HSE06 hybrid DFT gives CoRh7 in Fm-3m (remark: not the ground state; without LO-TO splitting) a highest zone-center phonon frequency of 252 cm-1.